PBEsol ΔSCF on r²SCAN+rVV10 geometries gives a surface Mo atom (bonded to O and 10 Mo, and to Cl of the adsorbate; 1.1 Å below the adsorbate-free surface's top heavy atom; one of 2 alike) beside the adsorbed product of the step MoO2Cl2 → MoO2Cl* + Cl* on Mo(110)-(2×1) with 0.5 ML of O in threefold hollow sites (0.89 nm⁻² coverage) (remark: its lab check passed, but had no case like this; the product may have lower forms) a Mo 3d5/2 binding energy (referenced to the Fermi level, calibrated to one measured line) of 228.05 eV and a Mo 3d5/2 binding energy shift relative to the substrate peak of 0.15 eV.